First-principles data

Calculations on dissolved Ti in Ru (P63/mmc) with optB86b-vdW on r2SCAN geometries (remark: the same calculation in r2SCAN missed its lab check on differences between solutes) yield an equilibrium activation energy of diffusion by vacancies, from its most stable site of 5.04 eV.